DFT results

Task: estimate the PBEsol on HSE06 geometries result for the Y_{Hf}–Liᵢ center in m-HfO₂ (charge +1, spin 1/2, about C1 symmetry, nucleus: O with 3 Hf at 2.04 to 2.18 Å, 2.65 Å from the atom with the most spin) (remark: a lower, rearranged state exists).
Answer: isotropic ¹⁷O hyperfine coupling a -8.13 MHz, axial ¹⁷O hyperfine coupling b (A∥ = a + 2b) -18.3 MHz, quadrupole coupling eQVzz/h of ¹⁷O -1.72 MHz and net spin on the atom (in its Voronoi cell) 0.118 electrons

Task: estimate the ωB97X-D3(BJ) result for the gas-phase reaction Rh(C5H5)(C4H6) + HI → Rh(CH₂CHCHCH₂)I + C5H6.
Answer: reaction entropy at 298 K and 1 bar 41.3 J/(mol K) and zero-point contribution to the reaction enthalpy 8.9 kJ/mol

Q: What does rev-vdW-DF2 give for the band of the twist of SiH2 bonded to Cl and Ge (one mode per cell) at the reacting site after the step SiH2Cl2(g) → SiH2Cl* + Cl* (at two bonded surface atoms (bare Ge and bare Ge)) on H-terminated Si(110) (apart from the reaction site) (1.3 nm² per periodic cell) (remark: not checked against measurements; the product may have lower forms)?
A: The infrared intensity (per cell, field normal to the surface) is 0.3 km/mol.

Q: What does HSE06-D3(BJ) on r2SCAN+rVV10 geometries give for a bilayer of GaSe-type In2SSe (S-In-In-Se from the bottom) on InSe midway between AbbA BaaB and AbbA CbbC stacking (sites lettered from the bottom, anions in capitals, strained to a common lattice) (remark: not checked against measurements)?
A: The electrostatic potential step (vacuum above minus below) is 159.5 mV.

Q: What does HSE06 give for Rhᵢ in sapphire (Al₂O₃) (charge 0, spin 1/2, about C1 symmetry, nucleus: O with 4 Al at 1.82 to 2.20 Å and 1 Rh at 2.10 Å, 2.1 Å from the atom with the most spin)?
A: The isotropic ¹⁷O hyperfine coupling a is -35.1 MHz, the axial ¹⁷O hyperfine coupling b (A∥ = a + 2b) is -10.3 MHz, the quadrupole coupling eQVzz/h of ¹⁷O is 1.43 MHz, the field-gradient asymmetry η is 0.32, the net spin on the atom (in its Voronoi cell) is 0.060 electrons and the net s spin on the atom (in its PAW sphere) is 0.004 electrons.

Q: What does HISS give for an O vacancy near the interface of amorphous Al2O3 on β-Ga2O3(-201) (6.0 Å into the β-Ga2O3 from interface 1, at a site bonded to 4 Ga) (remark: one site in one model; the same calculation in HSE06 missed its lab check)?
A: The transition level above valence band of β-Ga2O3 (+2/0) is 3.96 eV.

Q: What does r2SCAN+rVV10 give for polar orthorhombic (Pca21) Hf0.5Zr0.5O2 with Sc on 9.38% of the cation sites and P on 9.38% of the cation sites (stress-free, one quasi-random Hf13Zr13Sc3P3O64 cell, lowest unconstrained path found for polarization reversal in 32 formula units)?
A: The volume per cation site (at the transition state) is 33.70 Å³ and the calculated band gap (at the transition state) is 4.13 eV.

Q: What does r2SCAN ΔSCF on r2SCAN+rVV10 geometries give for an F atom (bonded to Mo, and to Ga of the surface; one of 3 alike) of intact adsorbed MoF6 on hydroxyl-covered β-Ga₂O₃(010) slab with 5.8 terminal and 5.8 bridging OH per nm² of surface (0.73 nm⁻² coverage) (remark: not checked against measurements; at best metastable, as a reacted form is lower; a bond of the surface opens)?
A: The core-level F 1s binding-energy shift (relative to F bonded to Mo in gaseous MoF6) is -2.61 eV, the initial-state part of the F 1s shift (relative to F bonded to Mo in gaseous MoF6) is -1.37 eV and the final-state (screening) part of the F 1s shift (relative to F bonded to Mo in gaseous MoF6) is -1.24 eV.

Q: What does HISS give for V_Ga near the interface of SiO₂ on the polar faces of GaN (d = 6.0 Å into GaN from interface 1, the (0001) (Ga-polar) face of GaN against SiO₂, 4-fold N coordination, Fermi level at the GaN valence-band maximum, vs. α-Ga) (remark: one site in one model; the defect moves or rebonds away from this site; a hybrid's energy for a metal is a doubtful reference; not checked against measurements)?
A: The formation energy (charge +2) is 5.75 eV and the formation energy (charge +1) is 7.17 eV.

Q: What does r²SCAN give for bismuth at the [1-10] tilt Σ3 (112) symmetric coincidence-site-lattice grain boundary in BCC Mo (most compressed Mo substitutional site, solute coverage 1/0.73 nm⁻²) (remark: this method missed its lab check)?
A: The segregation energy from a substitutional site in bulk Mo (negative if bound) is -0.09 eV.

Task: estimate the HSE06 result for Ga on B's site beside an adatom of H in free-standing monolayer h-BN (remark: such sites, shapes and spins missed their lab check).
Answer: distance from the Ga atom to its nearest neighbour, N (charge 0) 1.87 Å, Bader charge of the Ga atom (charge 0) 1.16 e, distance from the H atom to its nearest neighbour, N (charge 0) 1.01 Å, Bader charge of the H atom (charge 0) 0.43 e, net spin moment (charge -1) 0.0 μB and distance from the Ga atom to its nearest neighbour, H (charge -1) 1.56 Å

Q: What does optB88-vdW//rev-vdW-DF2 give for Ni(CH₂CHCH₂)₂(ads) on (Ni,Si)-terminated NiSi(111) with Cl preadsorbed at 5.2 nm⁻² (slab cell with a surface area of 1.16 nm²) (remark: the same calculation in rev-vdW-DF2 missed its lab check on clean surfaces; the layer rearranges into a higher form than its reference, and a lower one may exist; the search may have missed a lower arrangement of the layer; it binds differently on the clean surface)?
A: The change in adsorption energy from the clean surface (positive if weaker) is 1.55 eV.